First-principles data

transition-state theory on ωB97M-V//r2SCAN+rVV10 run on methylated amorphous SiO2 as a model for SiOCH, with 2.8 Si–CH3 nm⁻² and 1.4 OH nm⁻², bis(tert-butylimido)bis(dimethylamido)molybdenum adsorbed, surface cell area 1.45 nm² (remark: not checked against measurements; one patch of a glass that a learned potential made; the slab may have a lower form) finished: Arrhenius activation energy of molecular desorption at 250 °C = 1.01 eV, log10 k_des (k_des in s⁻¹) for desorption of the intact molecule at 150 °C = 8.1, log10 k_des (k_des in s⁻¹) for desorption of the intact molecule at 250 °C = 10.4, log10 k_des (k_des in s⁻¹) for desorption of the intact molecule at 350 °C = 12.0, log10 k_des (k_des in s⁻¹) for desorption of the intact molecule at 450 °C = 13.1